DFT results

reaction Si(CH3)2(N(C(CH3)(NCH3))(CH3))* → Si(CH3)(N(C(CH3)(NCH3))(CH3))* + CH3* on Cu(111) by harmonic transition-state theory on RPBE//rev-vdW-DF2 → log10 of the forward rate constant in s⁻¹ (200 °C) -1.4, log10 of the forward rate constant in s⁻¹ (300 °C) 1.1, log10 of the forward rate constant in s⁻¹ (400 °C) 2.9, log10 of the backward rate constant in s⁻¹ (300 °C, per site at unit coverages) 8.1
wurtzite Al$_{0.67}$Sc$_{0.33}$N containing 16.7 at.% boron relative to total cations, (0001) epitaxial film, +2% biaxial strain, alloy modeled by one Al$_{24}$Sc$_{16}$B$_{8}$N$_{48}$ SQS by DFT (LDA) (remark: the same calculation in HSE06 missed its lab check) → calculated band gap (counting any defect levels) 1.93 eV
β-silicon nitride, Tc$_{Si}$, charge -1, atom: N with 2 Si at 1.68 to 1.69 Å and 1 Tc at 1.88 Å, 1.9 Å from the defect by DFT (r2SCAN) → Bader charge of N (ground state) -1.97 e, change in the Bader charge of N (from the perfect crystal) 0.34 e
near-interface oxygen vacancy in a-HfO$_{2}$/a-InGa$_{3}$Zn$_{2}$O$_{8}$, 0.7 Å into the amorphous InGa3Zn2O8 from interface 1, total charge +2, reaction: H in the O vacancy + H on a nearby anion → the vacancy + H2 by r²SCAN + harmonic transition-state theory (remark: one path at one site in one model; the H2 is bound to the site; the reactants have a lower arrangement; only H's modes are counted, with one too many at the saddle; no tunnelling; not checked against measurements) → kinetic isotope effect on the forward rate, hydrogen over deuterium (at 125 °C) 1.7, kinetic isotope effect on the forward rate, hydrogen over deuterium (at 400 °C) 1.3
reaction Ru(C2H5)Cp(CO)2* → Ru(C2H5)Cp(CO)* + CO* on Ru(0001) precovered with 1.9 (Cp) per nm², surface cell area 1.59 nm² by r²SCAN+rVV10//rev-vdW-DF2 (remark: the same calculation in rev-vdW-DF2 missed its lab check on clean surfaces' barriers) → activation barrier from the adsorbed reactant 0.17 eV, energy of the transition state relative to the gas-phase reactant -3.14 eV, energy of the transition state less that on the clean surface, both relative to the gas 0.03 eV
CO adsorbed on bare monoclinic ZrO2(-111), coverage 0.75 per nm², intact by RPA+rSE@PBEsol//r²SCAN+rVV10 (remark: not checked against measurements) → adsorption energy (negative if bound) -0.56 eV
m-hafnium oxide, V$_{O}$-Nb$_{Hf}$ complex, O site in a shell of 4 Hf, mean radius 2.20 Å, charge states -2 and -3 with net moments of 1 μB and 2 μB respectively, the -3 state being metastable by HISS (remark: from an extrapolated curve; such barriers missed their lab check, and real ones can be far lower) → Marcus capture barrier (electron capture at charge -2) 0.18 eV
the reaction CH3NH2* → CH3* + NH2* on Si-terminated C54-TiSi2(111) by optB88-vdW//rev-vdW-DF2 (remark: not checked against measurements) → reaction energy (each species adsorbed separately) -0.63 eV
individual zirconium atom on otherwise adsorbate-free silicon (100) with rows of buckled dimers forming a p(2×2) structure by rev-vdW-DF2 (remark: the same calculation in r2SCAN+rVV10 missed its lab check on metal adatoms) → adsorption energy from the free atom (negative if bound) -6.423 eV
Ir (iridium) in Fm$\bar{3}$m, no. 225, [110] compression with full transverse and shear relaxation by DFT (r2SCAN) (remark: past the first instability in r2SCAN) → stiffness of the softest long-wavelength acoustic wave (at 12% compressive strain) 88.1 GPa, stiffness of the softest long-wavelength acoustic wave (at 17.4% compressive strain) -184.3 GPa
amorphous InGaZnO4, 14 O atoms (those within 4 Å of the defect) at an O vacancy holding one H (charge +1; as H on metal; the missing O was bonded to 1 Ga and 3 Zn; nearest metals Zn at 1.8 Å, Zn at 1.9 Å, Zn at 2.6 Å, Ga at 3.0 Å and In at 3.4 Å) by DFT (r2SCAN) (remark: not checked against measurements; a learned potential made the glass; without the cell's charged background, about 0.2 eV higher per unit of positive charge) → mean initial-state O 1s binding-energy shift (relative to the same atoms without the defect) -0.01 eV
aqueous-phase [In(HPO$_{4}$)(H$_{2}$O)$_{5}$]+, octahedral, singlet, ligand bound by 1 phosphoryl O, protonated at phosphoryl O; ligand, in any protonation state: phosphate by B3LYP-D4/C-PCM with no outer waters → highest harmonic wavenumber 3796 cm-1
heavily aluminum-doped Si$_{3}$Ge (P-4m2) with 12.5% germanium-site substitution (1.5×10²¹ cm⁻³), chemically ordered alloy, periodic neutral impurities, r2SCAN lattice of the undoped host, spin-orbit coupling neglected by DFT (r2SCAN) (remark: the same calculation in HSE06 missed its lab check) → calculated change in the band gap on doping (between the host-like band edges) -0.047 eV
isolated C⁰–Os⁰ atom pair, lowest-energy electronic solution found, head-on encounter, energy as E$_{CM}$ by scalar-relativistic LDA (remark: not checked against measurements) → distance of closest approach (at 300 eV) 0.640 Å, distance of closest approach (at 1000 eV) 0.4417 Å, distance of closest approach (at 3000 eV) 0.2946 Å
gaseous CF3CF2CHF2, name: 1,1,1,2,2,3,3-heptafluoropropane by binary-encounter-Bethe (BEB) theory on Hartree-Fock orbitals with an ωB97M-V threshold (remark: not checked against measurements; its ionization threshold is unsure) → total electron-impact ionization cross section at 15 eV 0.0913 Å², total electron-impact ionization cross section at 20 eV 0.543 Å², total electron-impact ionization cross section at 30 eV 3.39 Å², total electron-impact ionization cross section at 50 eV 7.39 Å², total electron-impact ionization cross section at 70 eV 9.34 Å², total electron-impact ionization cross section at 100 eV 10.4 Å²
B1 magnesium oxide, P$_{O}$, μ$_{i}$ = μ$_{i}$(pure element) for every species by r²SCAN with HSE06 band edges (remark: not checked against measurements) → formation energy with Fermi level in mid gap 10.37 eV, most stable charge with Fermi level in mid gap 0.00 e
substrate-free film of 3 cation layers cut parallel to (0001) from a wurtzite-type ZnO crystal (P63mc), 2×2 cell, with 1 × (O²⁻ added on the positive face and O²⁻ taken off on the negative face) per 36 Å² cell by HSE06 on r²SCAN+rVV10 geometries (remark: this method missed its lab check; the k-mesh can miss a band edge) → ionisation energy (from the bulk band edge, polarization's positive face) 7.54 eV, ionisation energy (from the bulk band edge, polarization's negative face) 7.64 eV
amorphous Al$_{2}$O$_{3}$ with 7.2 OH/nm², reaction [C6H5N]H* + AlMe3 → [C6H5N]AlMe2* + CH4 (AlMe3 = trimethylaluminium) at a full inhibitor layer of aniline (bound by aniline + OH* → C6H6N* + H2O; 4.5 per nm²), less one molecule per cell,, 1.11 nm² supercell by r²SCAN+rVV10 (remark: one patch of a glass that a learned potential made; the slab has a lower form) → Bader charge of the reacting N atom at the transition state -1.74 e, Bader charge of the reacting H atom at the transition state 0.34 e, Bader charge of the reacting Al atom at the transition state 2.41 e, Bader charge of the reacting C atom at the transition state -0.60 e
asymmetric Σ3 (552)/(112)[1$\bar{1}$0] tilt grain boundary in CsCl-type NiAl by DFT (r2SCAN) (remark: not checked against measurements; a lower structure may exist) → grain boundary energy 0.836 J/m², excess volume per area 0.33 Å
Al(hfac)(CH3)2 adsorbed on Rh(211), hfac: hexafluoroacetylacetonate by detailed balance with unit sticking on optB88-vdW//rev-vdW-DF2 (remark: the same calculation in rev-vdW-DF2 missed its lab check on binding energies; some starts fell apart, so it may be short-lived) → log10 of the desorption rate constant in s⁻¹ (200 °C) -8.0, log10 of the desorption rate constant in s⁻¹ (300 °C) -3.1, log10 of the desorption rate constant in s⁻¹ (400 °C) 0.2
amorphous In-Zn-O with In:Zn = 1:1, O atom (bonded to 2 In and 2 Zn at 2.03 to 2.22 Å), no defects, quench #4 by HSE06 on r²SCAN geometries (remark: such values missed their lab check; a learned potential made the glass) → quadrupole coupling C_Q of ¹⁷O 2.00 MHz
zinc blende Ge$_{0.5}$Si$_{0.5}$ in F$\bar{4}$3m, no. 216, Na$_{Ge}$, μ$_{i}$ = μ$_{i}$(pure element) for every species by hybrid DFT (HSE06) (remark: not converged with the cell's size; not checked against measurements) → formation energy with Fermi level in mid gap 4.31 eV, most stable charge with Fermi level in mid gap -1 e, formation energy with Fermi level at valence band top (charge -1) 4.86 eV, formation energy with Fermi level at valence band top (charge -2) 5.59 eV
isolated Be⁰–Cl⁰ atom pair, lowest electronic state found, classical scattering, repulsive part of the potential, vs. center-of-mass energy by scalar-relativistic PBE0 (remark: not checked against measurements) → momentum-transfer cross section (at 100 eV) 1.81 Å², momentum-transfer cross section (at 300 eV) 0.838 Å², momentum-transfer cross section (at 1000 eV) 0.326 Å², momentum-transfer cross section (at 3000 eV) 0.111 Å²
dissociative electron ionisation of an isolated SI$_{2}$ molecule into SI⁺, atomic iodine and 2 outgoing electrons by r²SCAN-D4//ωB97X-D3(BJ) (remark: not checked against measurements) → thermochemical threshold energy at 0 K 10.43 eV
zinc blende indium phosphide in F$\bar{4}$3m, no. 216, Si$_{In}$ by hybrid DFT (HSE06) (remark: this method missed its lab check) → highest stable charge 1 e, lowest stable charge 0.00 e
the reaction CH2NH2* → CHNH2* + H* on Si-terminated TaSi2(10-12) by r²SCAN+rVV10//rev-vdW-DF2 (remark: the same calculation in rev-vdW-DF2 missed its lab check) → activation barrier from the adsorbed reactant 1.28 eV
reaction MoH(NH3)Cp2* → MoHCp2* + NH3* on Mo/N-terminated β-Mo2N(001) by harmonic transition-state theory on RPBE//rev-vdW-DF2 → log10 of the forward rate constant in s⁻¹ (200 °C) 9.5, log10 of the forward rate constant in s⁻¹ (300 °C) 10.3, log10 of the forward rate constant in s⁻¹ (400 °C) 10.8
gaseous GeMeEt, name: ethyl(methyl)germanium by ωB97M-V without VV10//ωB97X-D3(BJ) → dipole moment 0.79 D
4H-SiC in P63mc, Fe on Si's site, 4H polytype, charge -1, spin 5/2, on the hexagonal site of Si, about C3v symmetry, nucleus: C with 3 Si at 1.84 to 1.85 Å and 1 Fe at 2.01 Å, 2.01 Å from the atom with the most spin by r²SCAN on HSE06 geometries (remark: in a test radical the isotropic part was over 25% off the all-electron value) → isotropic ¹³C hyperfine coupling a 6.34 MHz, axial ¹³C hyperfine coupling b (A∥ = a + 2b) 2.67 MHz
gaseous TiCp2, name: bis(cyclopentadienyl)titanium by ωB97X-D3(BJ) → Hirshfeld charge on the Ti atom 0.22 e, Hirshfeld charge on each cyclopentadienyl ligand -0.11 e, Hirshfeld spin population on the Ti atom 1.70, Hirshfeld spin population on each cyclopentadienyl ligand 0.15
Bi adatom on substrate-free graphene with a nanopore of four missing atoms (one C and its three nearest neighbours), adsorption configuration, supercell of 68 atoms excluding the adatom by r²SCAN+rVV10 → work function (on the atom's side) 4.53 eV
Al (aluminum) in Fm$\bar{3}$m, no. 225, phosphorus on an aluminum site at a coherent twin boundary (CTB) on (111) by PBEsol on rescaled r²SCAN geometries (VASP) (remark: not checked against measurements; a lower structure may be missing) → segregation energy (on the site nearest the fault plane, negative if bound) -0.051 eV